First-principles data

1. gas-phase protolysis Ti(N(CH3)2)4 + NH3 → Ti(N(CH3)2)3(NH2) + HN(CH3)2: PW6B95-D3(BJ)//ωB97X-D3(BJ) (remark: the same calculation in ωB97M-V missed its lab check on transition metals' reaction enthalpies) molar reaction enthalpy Δ_rH at T = 298 K 13.2 kJ mol⁻¹
2. the gas-phase protolysis MoO2Br2 + (CH3)2NNH2 → MoO2(CH3N(CH3)NH)Br + HBr: CCSD(T)//ωB97X-D3(BJ) (remark: the same calculation in ωB97M-V missed its lab check on transition metals' reaction enthalpies) molar reaction enthalpy Δ_rH at T = 298 K -6.3 kJ mol⁻¹
3. gas-phase reaction SiH2Br2 → SiBr2 + H2: ωB97M-V//PBE0-D3(BJ) in PySCF (remark: not checked against measurements) enthalpy change for the reaction at 298 K 139.1 kJ mol⁻¹
4. gas-phase reaction Sb(OEt)3 + NH3 → Sb(NH2)(OEt)2 + EtOH: PBE0-D3(BJ) (remark: not checked against measurements) ΔH(298 K) of reaction 31.3 kJ mol⁻¹, entropy change of the reaction at 298 K and 1 bar 30 J/(mol K)
5. gas-phase ligand exchange SiH(N(CH3)2)3 + Al(CH3)3 → Si(CH3)(N(CH3)2)3 + AlH(CH3)2: ωB97M-V//ωB97X-D3(BJ) (remark: not checked against measurements) molar reaction enthalpy Δ_rH at T = 298 K -3.7 kJ mol⁻¹, ΔG of reaction at 100 °C and 1 bar -2.8 kJ mol⁻¹, ΔG of reaction at 200 °C and 1 bar -2.9 kJ mol⁻¹, ΔG of reaction at 300 °C and 1 bar -3.1 kJ mol⁻¹, ΔG of reaction at 400 °C and 1 bar -3.4 kJ mol⁻¹
6. gas-phase abstraction Ir(MeCp)(chd) + Cl → Ir(cyclo[C(CH2)CHCHCHCH])(chd) + HCl, chd: 1,3-cyclohexadiene: ωB97M-V//ωB97X-D3(BJ) (remark: this method missed its lab check on transition metals' reaction enthalpies) molar reaction enthalpy Δ_rH at T = 298 K -42.0 kJ mol⁻¹, ΔG of reaction at 100 °C and 1 bar -50.6 kJ mol⁻¹, ΔG of reaction at 200 °C and 1 bar -53.2 kJ mol⁻¹, ΔG of reaction at 300 °C and 1 bar -55.8 kJ mol⁻¹, ΔG of reaction at 400 °C and 1 bar -58.4 kJ mol⁻¹
7. gas-phase reaction Sn(OtBu)2 → Sn(OH)(OtBu) + Me2C=CH2: ωB97M-V//PBE0-D3(BJ) (remark: not checked against measurements) ΔH(298 K) of reaction 57.9 kJ mol⁻¹, Gibbs free energy change of the reaction at 298 K and 1 bar 2 kJ mol⁻¹, Gibbs free energy change of the reaction at 500 K and 1 bar -38 kJ mol⁻¹, Gibbs free energy change of the reaction at 700 K and 1 bar -78 kJ mol⁻¹
8. gas-phase reaction AsH2(SH) → AsH + H2S: ωB97M(2)//PBE0-D3(BJ) (remark: not checked against measurements) ΔH(298 K) of reaction 166.2 kJ mol⁻¹
9. the gas-phase reaction Ge(NEt2)4 → GeH(NEt2)3 + EtN=CHMe: ωB97M(2)//PBE0-D3(BJ) (remark: not checked against measurements) ΔH(298 K) of reaction 94.7 kJ mol⁻¹
10. gas-phase protolysis Mo(CH2CHCH2)Cp(CO)2 + HCOOH → Mo(HCOO)Cp(CO)2 + CH3CHCH2: ωB97M-V//ωB97X-D3(BJ) (remark: this method missed its lab check on transition metals' reaction enthalpies) molar reaction enthalpy Δ_rH at T = 298 K -15.1 kJ mol⁻¹, ΔG of reaction at 100 °C and 1 bar -21.2 kJ mol⁻¹, ΔG of reaction at 200 °C and 1 bar -22.8 kJ mol⁻¹, ΔG of reaction at 300 °C and 1 bar -24.5 kJ mol⁻¹, ΔG of reaction at 400 °C and 1 bar -26.2 kJ mol⁻¹
11. gas-phase reaction SiF(CH3)3 → SiF(CH2)(CH3) + CH4: PBE0-D3(BJ) (remark: not checked against measurements) enthalpy change for the reaction at 298 K 243.0 kJ mol⁻¹, Δ_rS(298 K, 1 bar) 147 J/(mol K)
12. the gas-phase reaction Ru(CH2CHCH2)2(cod) → Ru(cod) + CH2CHCH2CH2CHCH2, cod: 1,5-cyclooctadiene: ωB97M(2)//PBE0-D3(BJ) (remark: not checked against measurements) enthalpy change for the reaction at 298 K 324.5 kJ mol⁻¹
13. gas-phase reaction SeH(NEt2) → Se + HNEt2: ωB97M-V//PBE0-D3(BJ) (remark: not checked against measurements) ΔH(298 K) of reaction 116.7 kJ mol⁻¹, Gibbs free energy change of the reaction at 298 K and 1 bar 77 kJ mol⁻¹, Gibbs free energy change of the reaction at 500 K and 1 bar 51 kJ mol⁻¹, Gibbs free energy change of the reaction at 700 K and 1 bar 24 kJ mol⁻¹
14. gas-phase reaction LaEt3 → LaHEt2 + C2H4: ωB97M-V//PBE0-D3(BJ) (remark: not checked against measurements) ΔH(298 K) of reaction 117.4 kJ mol⁻¹, Gibbs free energy change of the reaction at 298 K and 1 bar 70 kJ mol⁻¹, Gibbs free energy change of the reaction at 500 K and 1 bar 36 kJ mol⁻¹, Gibbs free energy change of the reaction at 700 K and 1 bar 1 kJ mol⁻¹
15. the gas-phase reaction Si(CH3)3(NHSi(CH3)3) + C6H5OH → Si(CH3)3(OC6H5) + Si(CH3)3(NH2), second reactant: a molecular model of a phenolic hydroxyl; surface modeled: an oxidised carbon mask, or a resist: PW6B95-D3(BJ)//ωB97X-D3(BJ) (remark: not checked against measurements) molar reaction enthalpy Δ_rH at T = 298 K -32.6 kJ mol⁻¹
16. gas-phase reaction Si(CH3)3(N(CH3)2) + C6H5OH → Si(CH3)3(OC6H5) + HN(CH3)2, second reactant: a molecular model of a phenolic hydroxyl; surface modeled: an oxidised carbon mask, or a resist: r2SCAN-D4//ωB97X-D3(BJ) (remark: not checked against measurements) molar reaction enthalpy Δ_rH at T = 298 K -50.0 kJ mol⁻¹